Calculated properties

formula  symmetry  case  functional  remark  result
polar orthorhombic hafnia  Pca21, orthorhombic  Si–vacancy complex (Si(Hf)–Va(O)), charge -1, spin 1/2, on the O site with 3 Hf at a mean 2.10 Å, about C1 symmetry, nucleus: Si with 2 O at 1.74 to 1.75 Å, part of the defect and with the most spin  HSE06  the electron may be partly the host's own; the isotropic part lacks core polarization  ²⁹Si A-tensor principal component of least magnitude -632 MHz; intermediate-magnitude principal value of the ²⁹Si hyperfine tensor -640 MHz; ²⁹Si principal hyperfine coupling constant of largest magnitude -816 MHz
non-crystalline InGaZnO4 formed by cooling at 3 kelvin per picosecond  -  O atom (neighbours Ga at 1.82 Å (which has 4 O), Zn at 2.04 Å (4 O), In at 2.15 Å (5 O); 4.0 Å from the defect) at an O vacancy (charge 0; the missing O was bonded to 2 In and 1 Zn; nearest metals Zn at 1.6 Å, In at 1.9 Å, In at 1.9 Å, Ga at 3.3 Å and Zn at 3.6 Å), broadened by 1 eV, energy scale aligned to the experimental peak of ZnO  LAK with a full core hole on r2SCAN geometries  such values missed their lab check; a learned potential made the glass  oxygen K-edge XAS onset (0.25 Mb cross-section threshold) 531.98 eV; normalized first moment of the O K-edge XAS spectrum over 528–548 eV 538.34 eV; energy position E_max of the only O K-edge XAS maximum 535.2 eV
indium gallium oxide (amorphous, 1 In per 2 Ga)  -  In atom (bonded to 6 O; 3.62 Å from the defect) at an O vacancy with one H 2.7 Å away (charge -1; as H on metal; the missing O was bonded to 1 In and 2 Ga; the metals nearest to the vacant site are Ga at 0.8 Å, In at 2.3 Å, Ga at 2.8 Å, Ga at 3.2 Å and Ga at 3.5 Å)  r2SCAN  such values missed their lab check, which had only other elements; a learned potential made the glass; metals trap two of the electrons, and in HSE06 such forms are almost never as stable as charge +1  ¹¹⁵In C_Q 142 MHz; EFG asymmetry parameter η 0.73
Ta(CH3)3Cl2 + HCOOH → Ta(HCOO)(CH3)2Cl2 + CH4 protolysis transition state in the gas phase  -  singlet PES  ωB97X-D3(BJ)  -  magnitude of ν_imag 730 1/cm; sum of Hirshfeld charges on the atoms of the first reactant -0.07 e
reaction Ru(Me-amd)2(CO)2* → Ru(Me-amd)2(CO)* + CO* on Ru(10-15) precovered with 5.9 Si per nm²  -  1.69 nm² cell, Me-amd: N,N'-dimethylacetamidinate  harmonic transition-state theory on r2SCAN+rVV10//rev-vdW-DF2  the same calculation in rev-vdW-DF2 missed its lab check on clean surfaces' barriers; an adsorbed state may be short-lived; no saddle, as the path falls straight to the products; may be too fast, as any rise to the separated fragments isn't counted  log10(kf/s⁻¹) at 200 °C 12.5; log10(kf/s⁻¹) at 300 °C 12.6; log10(kf/s⁻¹) at 400 °C 12.6
Ir (iridium)  Fm-3m, cubic  random distribution of Pt on the Ir sublattice, c = 5.8/100 per lattice site  r2SCAN on PBEsol geometries  -  approximate percentage of the projected density of states at EF on Ir atoms 95 %; approximate percentage of the projected density of states at EF on Pt atoms 5 %
NiSi (nickel monosilicide)  Pnma, orthorhombic  Be at an interstitial site  PBEsol on r2SCAN geometries  not checked against measurements  dissolution energy of Be, referenced to bulk Be 1.00 eV
RuSi  Pm-3m  dissolved Sn, rich limits set by the pure elements or spontaneous vacancies, ignoring other compounds  r2SCAN  not checked against measurements  equilibrium activation energy for diffusion by the interstitial mechanism, relative to its most stable site (Ru-rich limit) 9.72 eV; equilibrium activation energy for diffusion by the interstitial mechanism, relative to its most stable site (Si-rich limit) 9.45 eV